At the DFT (r2SCAN) level, a tetragonal KSrBiWO6(111) slab [P4_2/nnm] shows a surface energy per unit area of 0.5 J m-2.
At the DFT (r2SCAN) level, the (112) surface of NaAg15Al16Se8S24 [P1] shows a surface energy per unit area of 0.5 J m-2.